Computed values

With DFT (r2SCAN), we obtain for YbPd3B (Pm-3m) an ε″ (interband, 0.5 eV) of 63, an ε″ (interband, 0.75 eV) of 40, an ε″ (interband, 1 eV) of 23, an ε″ (interband, 1.25 eV) of 15, an ε″ (interband, 1.5 eV) of 10 and an ε″ (interband, 2 eV) of 18. With DFT (r2SCAN), we obtain for YAuGa4 (Cmcm) an ε″ (interband, 3 eV) of 18 and an ε″ (interband, 5 eV) of 5.9. With DFT (r2SCAN), we obtain for Au$_{5}$Zn$_{4}$Bi (P4/mmm, no. 123) an ε″ (interband, 0.5 eV) of 131, an ε″ (interband, 0.75 eV) of 98, an ε″ (interband, 1 eV) of 63, an ε″ (interband, 1.25 eV) of 32, an ε″ (interband, 1.5 eV) of 24 and an ε″ (interband, 2 eV) of 23. Calculations on ordered Ag$_{2}$Te$_{0.5}$Se$_{0.5}$ (Amm2, no. 38) with DFT (r2SCAN) yield an ε″ (interband, 3 eV) of 7.9 and an ε″ (interband, 5 eV) of 11. With DFT (r2SCAN), we obtain for Nb$_{6}$IrAu (Pm$\bar{3}$, no. 200) an ε″ (interband, 3 eV) of 18 and an ε″ (interband, 5 eV) of 10. Calculations on LaSc$_{2}$Zr (Pmmm, no. 47) with DFT (r2SCAN) yield an ε″ (interband, 0.5 eV) of 91, an ε″ (interband, 0.75 eV) of 49, an ε″ (interband, 1 eV) of 40, an ε″ (interband, 1.25 eV) of 33, an ε″ (interband, 1.5 eV) of 26 and an ε″ (interband, 2 eV) of 17. With DFT (r2SCAN), we obtain for RuZn$_{3}$ (I4/mmm, no. 139) an ε″ (interband, 0.5 eV) of 16, an ε″ (interband, 0.75 eV) of 17, an ε″ (interband, 1 eV) of 17, an ε″ (interband, 1.25 eV) of 19, an ε″ (interband, 1.5 eV) of 19 and an ε″ (interband, 2 eV) of 16. With DFT (r2SCAN), we obtain for Ti$_{4}$V$_{2}$Mo (R$\bar{3}$m, no. 166) an ε″ (interband, 3 eV) of 18 and an ε″ (interband, 5 eV) of 9.1. Calculations on Sr$_{4}$Ge$_{5}$Si$_{2}$ (P2/m, no. 10) with DFT (r2SCAN) yield an ε″ (interband, 3 eV) of 10 and an ε″ (interband, 5 eV) of 6.7. Calculations on Y$_{6}$PtCu$_{2}$ (Immm, no. 71) with DFT (r2SCAN) yield an ε″ (interband, 3 eV) of 6.8 and an ε″ (interband, 5 eV) of 6.2. With DFT (r2SCAN), we obtain for TaMnFeCo (F$\bar{4}$3m, no. 216) an ε″ (interband, 3 eV) of 22 and an ε″ (interband, 5 eV) of 14. Calculations on Mn$_{2}$Ni (I4$_{1}$/amd, no. 141) with DFT (r2SCAN) yield an ε″ (interband, 3 eV) of 21 and an ε″ (interband, 5 eV) of 6.9.